Computed values

HSE06 on r2SCAN geometries predicts that a Ga atom (bonded to 4 O; 3.68 Å from the defect) at an O vacancy (charge +2; the missing O was bonded to 2 In and 1 Ga; nearest metals In at 2.3 Å, Ga at 2.9 Å, In at 3.0 Å, Ga at 3.7 Å and Ga at 3.8 Å) in non-crystalline InGaZnO4 (remark: such values missed their lab check; a learned potential made the glass) has a gallium-71 quadrupolar coupling C_Q of -9.9 MHz.